Computed values

We ran LAK on r²SCAN geometries on a Ga atom (neighbours O at 1.84, 1.87 and 1.89 Å; H at 1.52 Å; nearest metal Zn at 2.97 Å; 1.52 Å from the defect) at an O vacancy holding one H (charge -1; as H on metal; the missing O was bonded to 1 In, 1 Ga and 2 Zn; nearest metals Ga at 1.2 Å, Ga at 1.7 Å, Ga at 2.8 Å, Zn at 3.0 Å and In at 3.3 Å) in non-crystalline InGaZnO4 formed by cooling at 3 kelvin per picosecond (remark: such values missed their lab check; a learned potential made the glass; it may ionize in a larger cell; metals trap two of the electrons, and in HSE06 such forms are almost never as stable as charge +1) and found that its ⁷¹Ga C_Q is -28.2 MHz and its EFG asymmetry parameter η is 0.85.
We ran HSE06 on r²SCAN geometries on a Ga atom (bonded to 4 O; 3.25 Å from the defect) at interstitial H (charge +1; as a hydroxyl; nearest metals In at 2.5 Å, In at 2.6 Å, Zn at 2.8 Å, In at 3.1 Å and Ga at 3.3 Å) in a-In–Ga–Zn–O with cation ratio In:Ga:Zn = 10:1:1 (remark: such values missed their lab check; a learned potential made the glass) and found that its ⁷¹Ga C_Q is 15.5 MHz.
We ran HSE06 on r²SCAN geometries on a Ga atom (bonded to 5 O; 3.62 Å from the defect) at interstitial H (charge -1; as H on metal; nearest metals Zn at 1.6 Å, Ga at 1.8 Å, Ga at 2.7 Å, Ga at 3.4 Å and Ga at 3.4 Å) in amorphous In-Ga-Zn oxide (In:Ga:Zn = 1:4:1) (remark: such values missed their lab check; a learned potential made the glass; usually not the lowest form at this charge) and found that its ⁷¹Ga C_Q is -18.8 MHz.
We ran LAK on r²SCAN geometries on a Ga atom (bonded to 4 O; 3.05 Å from the defect) at an O vacancy holding two H (charge 0; as two H on metals; the missing O was bonded to 1 In, 1 Ga and 1 Zn; nearest metals Ga at 2.2 Å, Zn at 2.2 Å, In at 2.3 Å, Zn at 3.3 Å and Zn at 3.5 Å) in a-In–Ga–Zn–O with cation ratio In:Ga:Zn = 1:3:6 (remark: such values missed their lab check; a learned potential made the glass) and found that its ⁷¹Ga C_Q is 11.1 MHz.
When a Ga atom (bonded to 4 O; 3.67 Å from the defect) at interstitial H (charge +1; as a hydroxyl; nearest metals Ga at 2.4 Å, Ga at 2.4 Å, Ga at 2.7 Å, Ga at 2.7 Å and Ga at 2.7 Å) in a-Ga2O3 is calculated with HSE06 on r²SCAN geometries (remark: such values missed their lab check; a learned potential made the glass), the ⁷¹Ga C_Q is -19.3 MHz.
We ran HSE06 on r²SCAN geometries on a Ga atom (bonded to 4 O; 3.99 Å from the defect) at interstitial H (charge -1; as a hydroxyl; nearest metals Zn at 2.4 Å, Zn at 2.5 Å, In at 2.6 Å, In at 2.6 Å and In at 2.7 Å) in amorphous In-Ga-Zn oxide (In:Ga:Zn = 2:1:3) (remark: such values missed their lab check; a learned potential made the glass; metals trap two of the electrons, and in HSE06 such forms are almost never as stable as charge +1; includes a lasting rearrangement of the glass) and found that its ⁷¹Ga C_Q is -14.5 MHz.
We ran LAK on r²SCAN geometries on a Ga atom (bonded to 4 O; 3.24 Å from the defect) at an O vacancy holding one H (charge +1; as H on metal; the missing O was bonded to 1 In and 2 Ga; nearest metals Ga at 1.8 Å, Ga at 2.2 Å, In at 2.3 Å, In at 3.2 Å and Ga at 3.2 Å) in a-InGaO (In:Ga = 3:1) (remark: such values missed their lab check; a learned potential made the glass) and found that its ⁷¹Ga C_Q is 20.4 MHz.
When a Ga atom (bonded to 5 O; 3.55 Å from the defect) at an O vacancy (charge +2; the missing O was bonded to 2 In and 1 Zn; nearest metals In at 2.2 Å, In at 2.5 Å, Zn at 2.7 Å, Ga at 3.4 Å and Ga at 3.5 Å) in amorphous In-Ga-Zn oxide (In:Ga:Zn = 1:3:2) is calculated with HSE06 on r²SCAN geometries (remark: such values missed their lab check; a learned potential made the glass; includes a lasting rearrangement of the glass; the sign means little, as η is near 1), the ⁷¹Ga C_Q is -18.8 MHz.